tetragonal SnSiO<sub>4</sub> [I-4, tetragonal], at the lattice parameters of GeSiO<sub>4</sub> by rigid-ion Morse (force field) → elastic constant C11 31.24 GPa, elastic constant C12 -12.43 GPa, elastic constant C13 7.24 GPa, elastic constant C33 14.82 GPa, elastic constant C44 -7.56 GPa
rhombohedral HfVSi<sub>2</sub> [R-3m, rhombohedral] by PET-OMat-S (machine-learned potential) → elastic constant C11 204.7 GPa, elastic constant C12 165.6 GPa, elastic constant C13 80.95 GPa, elastic constant C33 209.1 GPa, elastic constant C44 63.87 GPa
CoPd3Ni2Si3 [P3m1] by MACE-MPA-0 (machine-learned potential) → elastic constant C11 193.1 GPa, elastic constant C12 127.9 GPa, elastic constant C13 114.4 GPa, elastic constant C33 134.3 GPa, elastic constant C44 -22.23 GPa
In [I4/mmm] by DFT (PBEsol) (remark: doubtful: the cell's symmetry or starting geometry may have kept it from a lower structure) → elastic constant C11 53.34 GPa, elastic constant C12 38.74 GPa, elastic constant C13 42.43 GPa, elastic constant C33 48.97 GPa, elastic constant C44 12.02 GPa [experiment: C11 44.5 GPa (single crystal, 293 K), C12 39.5 GPa (single crystal, 293 K), C13 40.5 GPa (single crystal, 293 K), C33 44.4 GPa (single crystal, 293 K), C44 6.51 GPa (tetragonal, single crystal, 300 K, adiabatic)]
fcc Cd by PET-OMat-S (machine-learned potential) → elastic constant C11 57.88 GPa, elastic constant C12 29.34 GPa, elastic constant C44 -3.50 GPa
cubic SnO [Fm-3m, cubic], at the lattice parameters of NiO by PET-OMat-S (machine-learned potential) → elastic constant C11 898.7 GPa, elastic constant C12 104.1 GPa, elastic constant C44 -434.6 GPa
V2GaO4 [Fd-3m] by SevenNet-l3i5 (machine-learned potential) → elastic constant C11 204.1 GPa, elastic constant C12 139.3 GPa, elastic constant C44 -27.46 GPa
tetragonal ScPS<sub>4</sub> [I-4, tetragonal] by DFT (PBEsol) (remark: doubtful: the cell is unstable against strain in DFT) → elastic constant C11 59.59 GPa, elastic constant C12 15.54 GPa, elastic constant C13 15.70 GPa, elastic constant C33 28.29 GPa, elastic constant C44 18.07 GPa
PbIrPAs [P3m1] by PET-OMAD-S (machine-learned potential) (remark: doubtful: it relaxed to a cell whose proportions differ from the given one's by over 8%) → elastic constant C11 79.92 GPa, elastic constant C12 71.60 GPa, elastic constant C13 58.49 GPa, elastic constant C33 67.77 GPa, elastic constant C44 -3.51 GPa
AgCu3O2 [R-3m] by SevenNet-l3i5 (machine-learned potential) (remark: doubtful: it relaxed to a cell whose proportions differ from the given one's by over 8%) → elastic constant C11 90.82 GPa, elastic constant C12 79.04 GPa, elastic constant C13 65.69 GPa, elastic constant C33 79.14 GPa, elastic constant C44 1.67 GPa
KCuVN2 [P-4m2] by PET-OMat-S (machine-learned potential) → elastic constant C11 160.1 GPa, elastic constant C12 75.69 GPa, elastic constant C13 24.22 GPa, elastic constant C33 114.2 GPa, elastic constant C44 -4.37 GPa
cubic LaPd<sub>3</sub>B [Pm-3m, cubic], at 4 GPa by PET-OMat-S (machine-learned potential) → elastic constant C11 214.7 GPa, elastic constant C12 105.9 GPa, elastic constant C44 -6.63 GPa